Calculated properties

BaAg2O2 (space group I4_1/amd, no. 141), F_{O}
functional: HSE06
E(+/0) - E_VBM: 2.15 eV
E_CBM - E(+/0): 0.91 eV
E(0/−) - E_VBM: 2.18 eV
E_CBM - E(0/−): 0.88 eV

Mg3TeSe2 (space group Cc, no. 9), F_{Te}
functional: r2SCAN+rVV10 with HSE06 band edges
E(+/0) - E_VBM: 2.44 eV
E_CBM - E(+/0): 0.80 eV
E(0/−) - E_VBM: 2.69 eV
E_CBM - E(0/−): 0.56 eV

4H-carborundum (space group P6_3mc, no. 186), (S_{C}–Mg_{Si}) defect complex
functional: r2SCAN
E(+/0) - E_VBM: 0.15 eV

MgTiN2 (space group R-3m, no. 166), V_{N}
functional: r2SCAN with HSE06 band edges
remark: further charges may be stable; By its imaginary polar vibration the perfect crystal would distort at 0 K, and these numbers are for the undistorted form
E(3+/2+) - E_VBM: 0.80 eV
E_CBM - E(3+/2+): 0.49 eV

Ag2AlBSe4 (space group I-4), interstitial H
functional: HSE06
E(+/−) - E_VBM: 0.97 eV
E_CBM - E(+/−): 1.39 eV

orthorhombic zinc silicon nitride (space group Pna2_1, no. 33), Si_{Zn}
functional: DD-RSH-CAM
remark: further charges may be stable
E(2+/0) - E_VBM: 4.68 eV
E_CBM - E(2+/0): 0.81 eV

hafnium(IV) oxide (HfO2) (space group Pca2_1, no. 29), (Mg_{Hf}–Mg_{Hf}) defect complex
functional: r2SCAN
remark: the host may rearrange around Mg_Hf–Mg_Hf(0)
E(0/2−) - E_VBM: 0.45 eV

trihafnium tetranitride (Hf3N4) (space group C2/m, no. 12), Hf_{i}
functional: HSE06
remark: further charges may be stable
E(+/0) - E_VBM: 1.89 eV
E_CBM - E(+/0): 0.00 eV